{"compound": "germanium(IV) oxide (GeO2)", "space_group": "I4_1/amd", "system": "without spin polarization", "expt.": "GeO2 (amorphous): Young's modulus 43 GPa; GeO2 (rutile structure, P42/mnm): shear modulus 150.8 GPa (298 K, isotropic average)", "method": "r2SCAN+U", "G-modulus [GPa]": 100, "modulus of elasticity in tension [GPa]": 257}
{"compound": "Mn2WSi", "space_group": "Fm-3m", "method": "PBE", "G-modulus [GPa]": 132, "modulus of elasticity in tension [GPa]": 341}
{"compound": "BaHgPb", "space_group": "P-6m2", "method": "r²SCAN", "G-modulus [GPa]": 18, "modulus of elasticity in tension [GPa]": 46}
{"compound": "MnB2O4", "space_group": "C2/c", "method": "r2SCAN+U", "G-modulus [GPa]": 59.8, "modulus of elasticity in tension [GPa]": 159}
{"compound": "KGdSe2", "space_group": "R-3m", "method": "r²SCAN", "G-modulus [GPa]": 25.1, "modulus of elasticity in tension [GPa]": 62}
{"compound": "ScVAs2Te2", "space_group": "Imm2", "method": "r²SCAN", "G-modulus [GPa]": 47.5, "modulus of elasticity in tension [GPa]": 114}
{"compound": "CaOsSb", "space_group": "Pnma", "method": "r²SCAN", "G-modulus [GPa]": 43, "modulus of elasticity in tension [GPa]": 115}
{"compound": "half-Heusler ZrPtSn", "method": "r²SCAN", "G-modulus [GPa]": 70, "modulus of elasticity in tension [GPa]": 182}
{"compound": "TiGe2O6", "space_group": "P4_2/mnm", "method": "r²SCAN", "G-modulus [GPa]": 137.1, "modulus of elasticity in tension [GPa]": 347}
{"compound": "ScCo3BeB", "space_group": "P6/mmm", "method": "r²SCAN", "G-modulus [GPa]": 68, "modulus of elasticity in tension [GPa]": 178}
{"compound": "CsCl-type TiOs", "method": "r²SCAN", "G-modulus [GPa]": 147, "modulus of elasticity in tension [GPa]": 372}
{"compound": "AgSc2AsTe2", "space_group": "P-3m1", "method": "r²SCAN", "G-modulus [GPa]": 24, "modulus of elasticity in tension [GPa]": 63}
{"compound": "K2CuPdCl5", "space_group": "P4/mmm", "method": "r²SCAN", "G-modulus [GPa]": 10, "modulus of elasticity in tension [GPa]": 27}
{"compound": "Ta4GeAs3", "space_group": "P-6m2", "method": "r²SCAN", "G-modulus [GPa]": 89, "modulus of elasticity in tension [GPa]": 228}
{"compound": "EuScNbB6", "space_group": "P6mm", "method": "r²SCAN", "G-modulus [GPa]": 179.6, "modulus of elasticity in tension [GPa]": 410}
{"compound": "PrNiGe", "space_group": "Pnma", "method": "PBE", "G-modulus [GPa]": 38.4, "modulus of elasticity in tension [GPa]": 99}